Simulation summary

HSE06-D3(BJ) on r²SCAN+rVV10 geometries predicts that one H2S molecule on suspended single-layer hexagonal BN with a 10-atom vacancy of two fused hexagonal rings, each of the 8 rim atoms bearing one H (the relaxed defect's faces differ, one named the top side) (remark: r2SCAN+rVV10 missed its lab check on the few such cases measured; partly strain, at r2SCAN+rVV10's lattice constant) has a ΔETS for permeation (vs. free gas) of 0.375 eV and a penetration barrier from the upper-side physisorption minimum of 0.61 eV. r²SCAN+rVV10 predicts that one NO molecule on free-standing graphene with a six-atom hole (one ring) whose 6 rim atoms each carry one H (remark: r2SCAN+rVV10 missed its lab check on the few such cases measured; bonds of the sheet break open; the molecule pulls one of the sheet's atoms from its place; one such state, which may not be the lowest) has an energy relative to the free gas when chemisorbed of 0.216 eV.